crystal, space group, case, functional, remark, result
non-crystalline SiO2 with 4.1 surface OH groups per square nanometer, -, "(1,3-cyclohexadiene)(p-cymene)ruthenium adsorbed on a full inhibitor layer of bis(dimethylamino)dimethylsilane (bound by SiMe2(NMe2)2 + H* → SiC4H12N* + C2H7N; 2.1 per nm²), less one molecule per cell,, 1.45 nm² surface unit cell", r²SCAN+rVV10, one patch of a glass that a learned potential made; the reference layer relaxed to a lower form; the slab has a lower form, shortest distance from the molecule's C to an inhibitor's H 2.71 Å; height of the precursor's Ru above the undisturbed layer's top heavy atom 0.0 Å; net Bader charge of the adsorbed molecule 0.02 e
amorphous In-Ga-Zn oxide (In:Ga:Zn = 1:4:1), -, "Ga atom (neighbours O at 1.83, 1.86, 1.86 and 1.89 Å; nearest metal Ga at 2.82 Å; 2.0 Å from the defect) at an O vacancy (charge +1; the missing O was bonded to 1 In and 2 Ga; nearest metals Ga at 1.8 Å, Ga at 2.0 Å, In at 3.1 Å, Ga at 3.2 Å and Zn at 3.3 Å)", r²SCAN, a learned potential made the glass; this form is never the stable one in HSE06, net s spin on the atom (in its PAW sphere) 0.006 electrons; net p spin on the atom (in its PAW sphere) 0.011 electrons; net d spin on the atom (in its PAW sphere) 0.009 electrons
cubic cobalt disilicide, Fm-3m, "slip along [100] on the (001) plane, glide-plane interlayer distance 1.30 Å, biaxially stretched by 2% parallel to the slip plane", PBEsol on r²SCAN geometries, not checked against measurements, unstable stacking fault energy (also relaxed sideways) 1762 mJ/m²
amorphous In-Ga-Zn oxide (In:Ga:Zn = 1:1:2), -, "Ga atom (bonded to 4 O; 3.36 Å from the defect) at interstitial H (charge -1; as a hydroxyl; nearest metals Ga at 2.4 Å, In at 2.6 Å, Zn at 2.9 Å, Ga at 3.1 Å and Ga at 3.3 Å)", LAK on r²SCAN geometries, "such values missed their lab check; a learned potential made the glass; metals trap two of the electrons, and in HSE06 such forms are almost never as stable as charge +1; includes a lasting rearrangement of the glass; the sign means little, as η is near 1", quadrupole coupling C_Q of ⁷¹Ga -7.8 MHz
gaseous FeF(CO)3, -, name: tricarbonylfluoroiron, ωB97M-V without VV10//ωB97X-D3(BJ), a ground state's spin is unsure, dipole moment 3.89 D
reaction Al(C2H5)3* + RhCl3* → Al(C2H5)3Cl* + RhCl2* on the Al/Rh-terminated RhAl(110) surface, -, -, harmonic transition-state theory on optB88-vdW//rev-vdW-DF2, "the same calculation in rev-vdW-DF2 missed its lab check on barriers; only an estimate, as no saddle converged", "log10 of the forward rate constant in s⁻¹ (200 °C, per site at unit coverages) 4.5; log10 of the forward rate constant in s⁻¹ (300 °C, per site at unit coverages) 5.7; log10 of the forward rate constant in s⁻¹ (400 °C, per site at unit coverages) 6.4; log10 of the backward rate constant in s⁻¹ (300 °C, per site at unit coverages) 1.7"
monoclinic HfO2, P21/c, "Mo on Hf's site, net spin 1 μB at charge -3 and 0 μB at charge -4, in a metastable form at charge -3", HISS, "one charge is never the lowest (negative U); such barriers missed their lab check, and real ones can be far lower", classical capture barrier from the configuration-coordinate curves (electron capture at charge -3) 0.21 eV; Marcus capture barrier (electron capture at charge -3) 0.20 eV
the aqueous oxidation of the Si-Si bond of Si(BH3⁻)(SiH3)(OH)-SiH3 (a cluster model of silicon with boron) by H2O2, -, "3 further explicit waters, etchant at 1 mol/L, one-step oxidation", r²SCAN-D4/SMD//B3LYP-D4, this method missed its lab check; the change with temperature is unreliable, "log10 of the Eyring rate per bond in s⁻¹ (80 °C, 1 mol/L of etchant) 0.9"
gaseous Cu(NMe2)⁺, -, cation of: (dimethylamido)copper, ωB97M-V//ωB97X-D3(BJ), a structure keeps a stray imaginary mode, ground-state spin multiplicity 2
gaseous Ta(NtBu)(NEt2)2, -, name: (tert-butylimido)bis(diethylamido)tantalum, ωB97X-D3(BJ), -, lowest Hirshfeld spin population on one diethylamido ligand 0.02; highest Hirshfeld spin population on one diethylamido ligand 0.03
perovskite SrTiO3 with 1 Mg for Ti and 1 O vacancy in 4 formula units, -, "lowest arrangement found, stress-free, space group Pm, pseudocubic axes a ≤ b ≤ c", PBEsol, not checked against measurements; omits the quantum motion that keeps real SrTiO3 non-polar; includes local shifts around the defects, mean polar displacement of Ti along a 0.015 Å; mean polar displacement of Ti along b 0.000 Å; mean polar displacement of Ti along c 0.084 Å
bare NiAl(110) surface, -, "surface Al atom (bonded to 6 Ni and 2 Al, and to F and C of the adsorbate; 0.5 Å above the adsorbate-free surface's top heavy atom) beside reacted CF (split into C (on Al and Ni) and F (on Al)), coverage = 1.08/nm2", r²SCAN ΔSCF on r²SCAN+rVV10 geometries, "its lab check passed, but had no case like this; other products may be lower", core-level Al 2p3/2 binding-energy shift (relative to the substrate's own line) 0.41 eV; initial-state part of the Al 2p3/2 shift (relative to the substrate's own line) 0.15 eV; final-state (screening) part of the Al 2p3/2 shift (relative to the substrate's own line) 0.26 eV
SbHCl⁺ + H + 2e⁻ channel in electron ionization of gaseous SbH2Cl, -, -, r²SCAN-D4//ωB97X-D3(BJ), not checked against measurements, thermochemical threshold energy at 0 K 11.19 eV
one W atom on free-standing monolayer 1H-MoS2 with two neighbouring empty S columns, -, -, r²SCAN+rVV10, this method missed its lab check, "binding energy (at its deepest site, against the free atom, positive if bound) 6.55 eV; energy relative to the free atom (at the transition state for passing through) -4.46 eV; energy relative to bulk W (at its deepest site) 1.81 eV; energy relative to bulk W (at the transition state for passing through) 3.90 eV; energy relative to an adatom on the pristine sheet (at its deepest site) -4.62 eV; energy relative to an adatom on the pristine sheet (at the transition state for passing through) -2.53 eV"
otherwise clean Ge(001)-2×1, -, "reaction SiH2* → SiH* + H* (decomposition of an adsorbed fragment; the group's H moves to a surface Ge atom that is bonded to its site) bridging neighbouring atoms of two dimers in one row (Ge and Sn), 2.56 nm² cell", transition-state theory on r²SCAN+rVV10, this method missed its lab check on barriers; the surface rearranged as it relaxed, "log10 of the rate constant of crossing the barrier in s⁻¹ (from the start of the path, 300 °C) 5.0; log10 of the rate constant of crossing the barrier in s⁻¹ (from the start of the path, 400 °C) 6.2; log10 of the rate constant of crossing the barrier in s⁻¹ (from the start of the path, 500 °C) 7.2"
In-Ga-O in the amorphous phase (In:Ga at. ratio 2:1), -, "In atom (bonded to 6 O; 3.53 Å from the defect) at an O vacancy holding one H (charge -1; as H on metal; the missing O was bonded to 2 In and 1 Ga; nearest metals In at 1.4 Å, In at 1.9 Å, Ga at 2.2 Å, In at 3.4 Å and In at 3.4 Å)", r²SCAN, "such values missed their lab check, which had only other elements; a learned potential made the glass; metals trap two of the electrons, and in HSE06 such forms are almost never as stable as charge +1", quadrupole coupling C_Q of ¹¹⁵In -89 MHz; field-gradient asymmetry η 0.18